Calculated properties

[HISS] Ni₃InSnS₂ in R3̄m, biaxial ε_∥ = -0.75%, (0001) plane: DOS within ~0.2 eV of E_F = 0.270 states/eV per atom, energy difference ΔE with respect to the unstrained lattice = 0.906 meV atom⁻¹, half-trace of the in-plane stress tensor (compression negative) = -1.203 GPa